At the PBEsol+D3(BJ) level, a (101̄0) slab of hexagonal CdTe (8.1 Å film) (remark: doubtful: it includes the strain energy of another functional's geometry) shows a surface energy of 0.4 J/m2.
At the SevenNet-0 (machine-learned potential) level, a (112̄0) slab of rhombohedral GeSe (21.5 Å film) shows a surface energy of 0.2 J/m2.